DFT results

Compound	Case	Functional	Remark	Result
H loss from adsorbed NH<sub>3</sub> to give NH<sub>2</sub>* and H* on Mo(110) after preadsorption of 2.3 C5H5 per nm²	in-plane cell area 1.75 nm²	harmonic transition-state theory on RPBE//rev-vdW-DF2	-	base-10 logarithm of the forward reaction rate constant in s⁻¹ at 200 °C 6.1; base-10 logarithm of the forward reaction rate constant in s⁻¹ at 300 °C 7.2; base-10 logarithm of the forward reaction rate constant in s⁻¹ at 400 °C 8.0; log₁₀(k_−1/s⁻¹), reverse step, per site with θ = 1 for each reacting adsorbate, T = 300 °C -0.4
the reaction Ru(Cp)* + O* → Ru(cyclo[CCHCHCHCH])* + OH* on Ru(0001)	-	harmonic transition-state theory on rev-vdW-DF2	this method missed its lab check on barriers	200 °C forward rate constant per site at unit coverages, log10(k/s⁻¹) -5.8; 300 °C forward rate constant per site at unit coverages, log10(k/s⁻¹) -2.7; 400 °C forward rate constant per site at unit coverages, log10(k/s⁻¹) -0.5; log₁₀(k_−1/s⁻¹), reverse step, per site with θ = 1 for each reacting adsorbate, T = 300 °C 2.4